Simulation summary

According to r2SCAN meta-GGA, an O atom (bonded to 3 In and 1 Zn; 2.70 Å from the defect) at an O vacancy (charge +2; the missing O was bonded to 2 In and 2 Zn; nearest metals In at 2.1 Å, Zn at 2.4 Å, In at 2.6 Å, Zn at 2.8 Å and Zn at 2.8 Å) in In-Ga-Zn oxide (amorphous, 5:1:3 metal atomic ratio) (remark: such values missed their lab check; a learned potential made the glass; includes a lasting rearrangement of the glass) has a ¹⁷O quadrupole coupling C_Q (eQV_zz/h) of 2.40 MHz and an EFG tensor asymmetry of 0.81. At the r²SCAN+rVV10 level, a short-circuited W(110)/Hf$_{0.5}$Zr$_{0.5}$O$_2$(001)/W(110) capacitor with a polar Pca2_1 film (8 cation planes thick, ordered alloy, bcc W strained to fit the film, abrupt single-domain model, polarization counted from cubic fluorite, with 1 O added for each outermost cation at its top interface, at the top electrode) (remark: this method missed its lab check; includes any change in the interface's bonding) shows an n-type SBH difference between polarization states (away from minus toward the electrode) of 0.63 eV and an effective interfacial screening length of 0.052 Å. According to PBE0-D3(BJ)//ωB97X-D3(BJ), the product complex of the gas-phase protolysis Rh(CH2CHCHCH2)Cp + CH3SH → Rh(CH2CHCHCH2)(CH3S) + CpH (spin-zero state) (remark: not checked against measurements) has a H$_{rel}$ (298 K, separated reactants as zero) of 19.7 kJ/mol. According to PBEsol on r²SCAN geometries, a single Y impurity atom in H-free SiOC glass with 9% C (mean of per-cell minimum-energy sites) (remark: not checked against measurements; the glass is a bond-switching model; a charge between them is left out, as it didn't stay on the guest) has a transition level (+3/+1) above E$_v$ of 1.68 eV. According to PBEsol on r²SCAN geometries, a single interstitial Ti atom in a-Ga$_2$O$_3$ (midgap Fermi level) (remark: not checked against measurements; a learned potential made the glass) has a charge state with the lowest formation energy of 4 e. At the DD-r²SCAN level, Ge on Cd's site in zinc-blende CdTe in F-43m (net spin 1 μB at charge +1 and 0 μB at charge 0) (remark: from an extrapolated curve; such barriers missed their lab check, and real ones can be far lower) shows a classical electron capture barrier at charge +1 from the configuration coordinate diagram of 0.34 eV. At the HSE06 hybrid DFT level, the point defect $\mathrm{Cr_{Ti}}$ in rutile titanium(IV) oxide (charge 0, spin 1, about C2 symmetry, nucleus: O with 2 Ti at 1.93 to 1.96 Å and 1 Cr at 1.94 Å, 1.94 Å from the atom with the most spin, mean of 2 alike) shows an isotropic ¹⁷O hyperfine constant A$_{iso}$ of 2.29 MHz, an electron–nuclear dipolar coupling constant T for ¹⁷O (A∥ = A$_{iso}$ + 2T) of 1.98 MHz, an eQV_zz/h at the ¹⁷O nucleus of -2.65 MHz, an asymmetry parameter of the electric-field-gradient (EFG) tensor of 0.89, a Voronoi spin population of the atom of 0.010 electrons and a s-orbital spin population in the atom's PAW sphere of -0.001 electrons. At the ωB97X-D3(BJ) level, gaseous TeCl(NiPr2) (name: chloro(diisopropylamido)tellurium) shows a Te–Cl separation of 2.373 Å, a Te–N separation of 1.946 Å and a ∠Cl–Te–N of 102 deg. At the r²SCAN on HSE06 geometries level, the $\mathrm{C_{N}}$–$\mathrm{S_{N}}$ center in boron nitride (BN) in F-43m (charge +1, spin 1/2, about Cs symmetry, nucleus: B with 2 N at 1.52 Å, 1 C at 1.57 Å and 1 S at 1.81 Å, 1.57 Å from the atom with the most spin) shows a C$_Q$(¹¹B) of 1.85 MHz and a Voronoi spin population of the atom of 0.037 electrons. According to HSE06 hybrid DFT, the point defect $\mathrm{Re_{Al}}$ in Al$_8$SbAs$_7$ in F-43m (site 16e of an ordered alloy, neighbours 3×As and 1×Sb, ⟨d⟩ = 2.49 Å) (remark: spin-orbit coupling matters here, and is left out; less sure for a partly filled d or f shell) has a donor level (+1/0) above E$_v$ of 0.65 eV and a donor level (+1/0) below E$_c$ of 1.01 eV. According to r2SCAN meta-GGA, a one-layer CuGaP$_2$S$_6$ sheet adopting the CuInP$_2$S$_6$ structure (antipolar configuration, cell rows with alternating polarization, in-plane lattice fixed to the polar form) (remark: not checked against measurements) has a total energy referenced to the polar configuration of -51 meV per 10-atom cell. At the RPBE on rescaled rev-vdW-DF2 geometries level, a substitutional Rh atom in the top layer of Ir(100) (remark: the same calculation in rev-vdW-DF2 missed its lab check on pure metals; the real surface reconstructs, unlike this one) shows a reaction energy ΔE for host + Rh(s) → Rh-substituted host + Ir(s) of -0.30 eV and an energy of the impurity at this site relative to the same kind of site 3.8 Å deep (negative means more stable here) of -0.21 eV. According to r2SCAN meta-GGA, a Ga atom (bonded to 4 O; 3.21 Å from the defect) at an O vacancy with one H 4.1 Å away (charge +1; as H on metal; the missing O was bonded to 3 Ga; the metals nearest to the vacant site are Ga at 2.2 Å, Ga at 2.6 Å, Ga at 2.9 Å, Ga at 3.1 Å and Ga at 3.1 Å) in amorphous ternary oxide containing indium and gallium in a mole ratio of 1 to 5 (remark: not checked against measurements; a learned potential made the glass; without the cell's charged background, about 0.2 eV higher per unit of positive charge; with the core hole its sign may differ) has an initial-state gallium 1s core-electron binding energy minus its mean value in the film without defects of 0.23 eV and an initial-state chemical shift of the Ga 1s XPS binding energy from the same atom's defect-free value of -0.01 eV. According to r²SCAN+rVV10//rev-vdW-DF2, MoBr4 adsorbed on Mo(110) precovered with 10.7 NH per nm² (1.12 nm² cell) (remark: the same calculation in rev-vdW-DF2 missed its lab check on clean surfaces; an adsorbed state may be short-lived; it may split as it lands; the clean surface was searched harder than the layer) has a weakening of adsorption relative to the clean surface (positive if weaker) of 3.48 eV. At the r2SCAN meta-GGA level, the $\mathrm{P_{Ge}}$–$\mathrm{Sn_{Ge}}$ center in germanium (Ge) (ground-state configuration in each charge state) shows a relaxation volume in charge state +1 with the Fermi level at the valence band maximum of 8.0 Å³, a relaxation volume in charge state +1 with the Fermi level at the conduction band minimum of 15.4 Å³, a biaxial strain coefficient of the formation energy ((001) plane, tensile strain positive) in charge state +1, Fermi energy at the valence-band maximum of -46 meV/% and a strain derivative of the defect formation energy under uniaxial tension along [110], charge state +1, Fermi level at the VBM of -23 meV/%. At the HSE06 hybrid DFT level, the $\mathrm{Fe_{Ga}}$–$\mathrm{In_{Ga}}$ center in beta-gallium sesquioxide in C2/m (charge +1, spin 2, on the Ga site with 6 O at a mean 2.00 Å and the Ga site with 6 O at a mean 2.00 Å, about C1 symmetry, nucleus: O with 1 Fe at 1.85 Å and 2 Ga at 1.88 to 2.01 Å, 1.85 Å from the atom with the most spin) (remark: the ground state is unsure) shows a p-projected spin magnetization within the atom's PAW sphere of 0.031 electrons. According to PBEsol ΔSCF on HSE06 geometries, a Si atom (bonded to 4 O at 1.61 to 1.63 Å; 2.9 Å from the defect's centre; 5.3 Å into the amorphous SiO2 from the interface at the N face (000-1) of GaN) at an O vacancy (charge +2; 2.7 Å into the amorphous SiO2 from the interface at the N face (000-1) of GaN) in a stack of GaN/SiO$_2$ heterostructure formed on the polar surfaces of GaN (remark: atoms' shifts narrowly missed their lab check; one small model of the interface; the frozen core made Si's shifts 12% too large in test molecules) has a Si 2p CLS vs. mean BE inside defect-free a-SiO$_2$ of 0.58 eV, a silicon 2p chemical shift excluding final-state screening, referred to the average photoemission line inside the amorphous SiO$_2$ film without the defect of 0.62 eV and a core-hole relaxation contribution to the Si 2p chemical shift vs. the defect-free a-SiO$_2$ interior average of -0.04 eV. According to r2SCAN meta-GGA, C on As's site next to Te on As's site in zinc-blende AlAs in F-43m (charge 0, Cs symmetry, local vibrational mode: the 5th highest of 13 found about its light atoms, mostly of atoms other than the defect's C, in a phonon gap) (remark: further local modes may be missing) has a fraction of the mode's kinetic energy on one Al atom 2.00 Å from the defect C atom of 0.29, a fraction of the mode's kinetic energy on a nearby Al atom of 0.07, a kinetic energy distribution (KED) fraction for the more strongly contributing of 2 Al atoms located 2.03 Å from the defect C of 0.06 and a fraction of the mode's kinetic energy on an Al atom 2.03 Å from the defect's C (smaller fraction of 2 such atoms) of 0.06. According to PBEsol on r²SCAN geometries, an extra Au atom in amorphous Al2O3 (charge +2, Fermi level at mid-gap, mean over cells' lowest sites) (remark: not checked against measurements; a learned potential made the glass) has a solution energy with bulk gold as the reference state of 4.30 eV and a solution energy (atomic Au reference) of 0.57 eV. At the PBEsol on HSE06 geometries level, the point defect $\mathrm{Cr_{Hf}}$ in hafnium zirconate (HfZrO$_4$) in Pc (polar orthorhombic phase, Hf and Zr in alternate (001) planes, charge +1, spin 1/2, about C1 symmetry, nucleus: Zr with 7 O at 2.03 to 2.30 Å, 3.33 Å from the atom with the most spin) (remark: hardly checked against measurements for such a metal; may be spin-contaminated; the isotropic part lacks core polarization) shows a ⁹¹Zr dipolar hyperfine term T (A∥ = a$_{iso}$ + 2T) of -1.62 MHz. At the r²SCAN+rVV10//rev-vdW-DF2 level, HCO* → CO* + H* on Hf/N-terminated HfN(100) (remark: not checked against measurements) shows a surface reaction energy ΔE, each adsorbate in its own cell of 0.34 eV. According to HSE06 hybrid DFT, the point defect $\mathrm{Au_{Ga}}$ in gallium mononitride (GaN) (charge 0, spin 1, about Cs symmetry, nucleus: Au with 4 N at 2.12 to 2.20 Å, part of the defect and with the most spin) (remark: transition-metal guests' couplings missed their lab check; the ground state is unsure; the orbital term is left out, and may be large) has an isotropic hyperfine parameter a for ¹⁹⁷Au of -107 MHz and a dipolar part T of the ¹⁹⁷Au hyperfine coupling (A∥ = a$_{iso}$ + 2T) of -5.22 MHz. According to HSE06 hybrid DFT, the point defect $\mathrm{Pd_{Hf}}$ in monoclinic hafnium(IV) oxide in P2$_1$/c (charge -3, spin 1/2, about C1 symmetry, nucleus: O with 3 Hf at 2.11 to 2.16 Å and 1 Pd at 2.26 Å, 2.26 Å from the atom with the most spin) has an isotropic ¹⁷O hyperfine constant A$_{iso}$ of -54.4 MHz, an electron–nuclear dipolar coupling constant T for ¹⁷O (A∥ = A$_{iso}$ + 2T) of -11.9 MHz, an eQV_zz/h at the ¹⁷O nucleus of 1.34 MHz, an asymmetry parameter of the electric-field-gradient (EFG) tensor of 0.77, a Voronoi spin population of the atom of 0.069 electrons and a s-orbital spin population in the atom's PAW sphere of 0.006 electrons. According to ωB97M-V/SMD//B3LYP-D4 with no outer waters, the aqueous [Fe(C$_6$H$_6$NO$_6$)(H$_2$O)$_2$] complex (distorted octahedral, sextet, ligand bound by 1 amine N and 3 carboxyl O; ligand, in any protonation state: nitrilotriacetate) has an intrinsic atomic orbital partial charge on iron of 1.89 e, an intrinsic atomic orbital charge on the nitrilotriacetate ligand of -2.13 e, an IAO charge per coordinated H2O (avg.) of 0.12 e, an IAO charge on the most positive H of 0.450 e and an integrated spin density on Fe of 4.29.